Calculated properties

ZrHfCN (R3m, rhombohedral) by HSE06 → electronic density of states near the Fermi level (within about 0.2 eV) 0.198 states/eV per atom, mean Fermi speed 9.920 10⁵ m/s
MoTi3C3N (R3m, rhombohedral) by HSE06 → electronic density of states near the Fermi level (within about 0.2 eV) 0.292 states/eV per atom
Ti2Co3Al (R-3m) by MS-B86bl → electronic density of states near the Fermi level (within about 0.2 eV) 0.839 states/eV per atom
NbTaGe (I4mm, tetragonal), fixed TaNbSn cell by GGA-PBEsol → electronic density of states near the Fermi level (within about 0.2 eV) 0.536 states/eV per atom, mean Fermi speed 4.540 10⁵ m/s, Drude ħω_p (rms average over x, y and z) 4.203 eV, in-plane Drude plasma frequency 3.808 eV, ħω_p,c 4.899 eV, product of resistivity and electron mean free path, averaged over directions 14.76 10⁻¹⁶ Ω m²
Pt2HfCa (P4/mmm, tetragonal), fixed CaHfNi2 cell by HSE06 → electronic density of states near the Fermi level (within about 0.2 eV) 0.386 states/eV per atom, mean Fermi speed 7.417 10⁵ m/s
NiRaBr6 (R-3m, rhombohedral) by GGA-PBEsol → electronic density of states near the Fermi level (within about 0.2 eV) 0.410 states/eV per atom, Voigt–Reuss–Hill shear modulus 9.69 GPa, Young's modulus E in the Hill approximation 25.76 GPa, second-order elastic constant C11 33.73 GPa, second-order elastic constant C12 16.52 GPa, second-order elastic constant C13 19.31 GPa
AuB (P4/nmm, tetragonal), fixed IrB cell by TM → electronic density of states near the Fermi level (within about 0.2 eV) 0.324 states/eV per atom
HfGeTe (P4/nmm, tetragonal) by LDA (remark: doubtful) → electronic density of states near the Fermi level (within about 0.2 eV) 0.159 states/eV per atom
NbPt (Pmma), +1.8% shear strain between [010] and [001] by PBEsol+SOC → electronic density of states near the Fermi level (within about 0.2 eV) 0.867 states/eV per atom, mean Fermi speed 3.860 10⁵ m/s
PdSiSO2 (Pmma, orthorhombic), 4 GPa by MS-B86bl → electronic density of states near the Fermi level (within about 0.2 eV) 0.037 states/eV per atom
InNbO2 (R-3m, rhombohedral), fixed VInO2 cell by GGA-PBEsol → electronic density of states near the Fermi level (within about 0.2 eV) 0.449 states/eV per atom, mean Fermi speed 4.091 10⁵ m/s
Ti3Mo3Ge2Si (P-62m), +2% uniaxial strain along [0001] by r²SCAN → electronic density of states near the Fermi level (within about 0.2 eV) 0.835 states/eV per atom, strain energy 4.092 meV per atom, axial stress under uniaxial loading (tensile positive) 3.975 GPa